First-principles data

1. tetragonal Co$_2$Ni$_3$Cu (100) (space group P4/mmm), top layer 3 Ni, then Co$_2$Cu: r²SCAN E$_{vac}$ − E$_F$ 4.24 eV
2. monoclinic Hf$_3$N$_4$ (space group C2/m), interstitial hafnium: r²SCAN with HSE06 band edges (remark: further charges may be stable) number of unpaired electrons in the +4 charge state 0.00, number of unpaired electrons in the +3 charge state 1, number of unpaired electrons in the +2 charge state 0.00
3. NASICON-type NaSn$_2$(PO$_4$)$_3$ (space group R$\bar{3}$c), missing oxygen atom, 36f site at (0.02, 0.19, 0.91), most favorable growth conditions for the defect: r²SCAN with HSE06 band edges (remark: further charges may be stable) formation energy at the VBM for charge state +2 -3.09 eV, formation energy at the VBM for charge state +1 -0.33 eV, formation energy at the VBM for charge state 0 1.59 eV
4. monoclinic TeSe$_5$ (20$\bar{1}$) (space group C2), top layer half a layer of Te, then Se, from the bulk band edges: r²SCAN+rVV10 ionization potential 5.05 eV
5. triclinic ordered GeSe$_{0.875}$S$_{0.125}$ (space group P$\bar{1}$), hydrogen interstitial: DD-RSH-CAM (+/−) thermodynamic transition level above the valence band edge 0.84 eV, (+/−) thermodynamic transition level below the conduction band edge 0.57 eV
6. monoclinic MgIrP (001) (space group P2$_1$/c), top layer P, then Mg: r²SCAN surface energy σ 1.45 J m⁻²
7. LiNbO3-type MgSnO$_3$, self-trapped electron polaron: r²SCAN (remark: no self-trapped carrier was found) self-trapping energy 0.00 eV
8. Aurivillius-phase Bi$_2$W$_2$O$_9$ (space group Pbcn), bismuth-on-tungsten antisite defect: r²SCAN with HSE06 band edges spectral width of the emission at room temperature (e⁻ capture, initial q = 0) 0.69 eV